| Formula | Symmetry | Case | Theory | Remark | Defect formation enthalpy ΔH$_f$ [eV] |
|---|---|---|---|---|---|
| ε-CoSi | - | B$_\text{i}$ (q = 0) center, 32-atom supercell, Si-rich conditions | LDA | doubtful: it includes the strain energy of another functional's geometry | 3.06 |
| trigonal ordered Mg$_{0.5}$Hg$_{0.5}$Se | P3m1 | Mg$_\text{i}$ (q = 0) center, 36-atom host supercell, chemical potentials taken from the elemental phases | GGA-PBEsol | doubtful: it includes the strain energy of another functional's geometry | -0.65 |
| tetragonal AgNaSe | P4/nmm | Ag$_\text{Na}$ (q = 0) center, 24-atom host supercell, chemical potentials taken from the elemental phases | PET-MAD-S 1.6 (machine-learned potential) | - | 1.69 |
| rhombohedral Si$_2$CGe | R3m | Ge$_\text{Si}$ (q = 0) center (next to 4 C), 32-atom host supercell, chemical potentials taken from the elemental phases | GGA-PBEsol | - | 0.82 |
| cubic Li$_2$S | - | V$_\text{Li}$ (q = 0) center, 48-atom supercell, S-rich conditions | PET-OMat-S (machine-learned potential) | - | 0.51 |
| wurtzite GaP | P63mc | neutral P vacancy, 36-atom cell, Ga-rich | PET-OMat-S (machine-learned potential) | - | 2.30 |
| orthorhombic PbGeO$_4$ | Pmn2$_1$ | V$_\text{Pb}$ (q = 0) center, 24-atom host supercell, chemical potentials taken from the elemental phases | GGA-PBE | doubtful: it includes the strain energy of another functional's geometry | 6.14 |
| hexagonal ordered W$_{0.5}$Mo$_{0.5}$Te$_2$ | P$\bar{6}$m2 | V$_\text{Te}$ (q = 0) center (next to 3 Mo), 24-atom host supercell, chemical potentials taken from the elemental phases | optB88-vdW | doubtful: it includes the strain energy of another functional's geometry | 2.49 |
| monoclinic Al$_9$NbTi$_2$ | C2/m | Nb$_\text{Ti}$ (q = 0) center, 36-atom host supercell, chemical potentials taken from the elemental phases | GGA-PBE | doubtful: it includes the strain energy of another functional's geometry | -0.11 |
| monoclinic TaAlO$_4$ | P2/c | Ta$_\text{Al}$ (q = 0) center, 24-atom host supercell, chemical potentials taken from the elemental phases | r²SCAN | doubtful: it includes the strain energy of another functional's geometry | 3.66 |
| Ga3AlP2As2 | P3m1 | neutral Al interstitial, 32-atom cell, from the pure elements | SevenNet-l3i5+D3(BJ) (machine-learned potential) | - | 1.51 |
| α-LiGaO2 | R-3m | neutral H interstitial, 28-atom cell, from the pure elements | PBE+D3(BJ) | doubtful: it includes the strain energy of another functional's geometry | 3.30 |
| hexagonal Si$_5$C | P$\bar{6}$m2 | V$_\text{Si}$ (q = 0) center (site 1 of 5), 36-atom supercell, Si-rich conditions | r²SCAN | - | 1.71 |
| trigonal ordered Ga$_{0.5}$Al$_{0.5}$BN$_2$ | P3m1 | B$_\text{Ga}$ (q = 0) center, 32-atom host supercell, chemical potentials taken from the elemental phases | GGA-PBEsol | doubtful: it includes the strain energy of another functional's geometry | -3.03 |
| trigonal In$_3$NAs$_2$ | P3m1 | V$_\text{In}$ (q = 0) center (next to 4 As), 24-atom host supercell, chemical potentials taken from the elemental phases | MACE-MPA-0 (machine-learned potential) | - | 2.07 |
| monoclinic ordered W$_{0.25}$Mo$_{0.75}$S$_{1.25}$Se$_{0.75}$ | Pm | V$_\text{Mo}$ (q = 0) center (next to 4 S and 2 Se), 24-atom host supercell, chemical potentials taken from the elemental phases | GGA-PBEsol | doubtful: it includes the strain energy of another functional's geometry | 5.83 |